Computed values

neodymium aluminate perovskite (R3̄c, No. 167) by r²SCAN+rVV10 → E_form -3.7 eV/atom; vs experiment: formation enthalpy = -1794.1 kJ/mol (perovskite, 298 K)
tetragonal CrTa₄Si₃ (I4/mcm, No. 140) by r2SCAN → E_form -0.6 eV/atom
Tl2MgTe2 (P-3m1) by r²SCAN+rVV10 → E_form -0.6 eV/atom
OsTeSe (P213) by r²SCAN+rVV10 → E_form -0.2 eV/atom
BaCo(SO4)2 (C2/m) by r²SCAN+U → E_form -2.0 eV/atom
TiNb3O6 (R-3) by r2SCAN → E_form -2.8 eV/atom
tetragonal Fe₅MnVTi (P4/mmm, No. 123) by r2SCAN → E_form -0.1 eV/atom
hexagonal InCu₃ (P6₃/mmc, No. 194) by r²SCAN+rVV10 → E_form 0.0 eV/atom